Simulation summary

α-cristobalite SiO2(101) with 4.9 single silanols per nm², O atom (in Cl3H2MoO2; bonded to H and Mo; donating an H bond to O; one of 2 alike) of the adsorbed product of the step O-MoOCl3* + H2O → O-MoCl3(OH)2* (earlier: MoOCl4 binds at O-H and loses Cl as HCl), coverage 0.61 per nm²; r²SCAN on r²SCAN+rVV10 geometries (remark: the product may have lower forms); Bader effective charge of oxygen in the ground state -1.07 e; Bader charge of O with the core hole (hole charge included) -0.73 e; core-hole-induced increase in the adsorbate's Bader electron count (overestimates CT) 0.19; initial-state O 1s CLS range over like atoms (max − min) 0.13 eV
monoclinic HfO₂, interstitial O adjacent to a H interstitial defect, charge -1, atom: O with 3 Hf at 2.08 to 2.11 Å and 3 O at 2.29 to 2.61 Å, 2.3 Å from the defect; r2SCAN; ground-state partial charge on oxygen from Bader analysis -1.27 e; change in O Bader charge relative to the perfect crystal 0.02 e